Computed values

Crystal & System & Functional & Remark & C_Q(¹¹⁵In) [MHz] \\
\hline
a-InGaZnO$_{4}$ (low density, 5.24 g/cc) & In atom (bonded to 6 O; 3.36 Å from the defect) (the higher in coupling of 2 such) at an O vacancy holding two H (charge 0; as two H on metals; the missing O was bonded to 2 Ga and 1 Zn; nearest metals Ga at 1.9 Å, Zn at 2.1 Å, Ga at 2.2 Å, In at 3.4 Å and Ga at 3.7 Å) & LAK on r2SCAN geometries & such values missed their lab check, which had only other elements; a learned potential made the glass & -263 \\